formula; system; functional; remark; result
hydroxylated wurtzite ZnO(10-10), with 3.0 terminal OH, 3.0 bridging OH and 3.0 H2O per nm²; reaction O-H* + SiCl4 → O-SiCl3* + HCl (first ligand exchange), 1.34 nm² cell; r²SCAN+rVV10; a surface atom is also pulled from its site; product-state bond length of the newly formed Si–O bond 1.81 Å
SiO2 (amorphous, free surface OH: 1.4 nm⁻²); "etch step (*O)2Si(OH)2 + H2O(g) → (*O)Si(OH)3 + *OH (H2O breaking the Si-O back bond; once the site has reacted with 1 H2O), at the Si that starts bonded to O at 1.61, O at 1.63, O at 1.63 and O at 1.64 Å, whose 1.61 Å bond breaks, 1.45 nm² cell"; r²SCAN+rVV10; "one patch of a glass that a learned potential made; one site of one small amorphous model; the surface is metastable, as it has a lower form"; "r(Si–O) (newly formed bond, product) 1.62 Å; r(O–H) (newly formed bond, product) 0.96 Å"
amorphous Si2N2O surface with 1.7 NH2/nm², 3.4 OH/nm² and 3.4 NH/nm²; etch step (*NH)2(*O)Si(OH) + H2O(g) + H2O(g) → (*NH)(*O)Si(OH)2 + *NH2 + H2O(g) (H2O breaking the Si-N back bond, with a second H2O as the proton's relay), at the Si that starts bonded to O at 1.62, O at 1.66, N at 1.70 and N at 1.73 Å, whose 1.73 Å bond breaks, 1.18 nm² cell; r²SCAN+rVV10; "its edge-sharing tetrahedra may be unusually reactive; one patch of a glass that a learned potential made; one site of one small amorphous model; the surface is metastable, as it has a lower form"; "r(Si–O) (newly formed bond, product) 1.63 Å; r(N–H) (newly formed bond, product) 1.01 Å"